DFT results

aqueous germanium–hydrogen bond oxidation in the GeH2(SiH3)–H cluster model of SiGe with H2O2 as the oxidant, extra explicit H2O: 3, etchant: 1 mol/L, mechanism: one-step oxidation by PBE0-D3(BJ)/SMD//B3LYP-D4 (remark: this method missed its lab check; the change with temperature is unreliable; B3LYP-D4 and ωB97M-V disagree, so the saddle may be misplaced; ωB97M-V's barriers for Ge and SiGe are far above those from measured etch rates) → log10 of the Eyring rate constant per bond (s⁻¹) at 80 °C and 1 M etchant -7.9